First-principles data

According to DFT (r2SCAN), Ta8Nb2Pd [C2/m] (-1.6% uniaxial strain along [010]) has a density of states within about 0.4 eV of the Fermi level of 0.914 states/eV per atom, an energy relative to the unstrained cell of 2.388 meV/atom and a uniaxial stress, positive in tension of -2.680 GPa.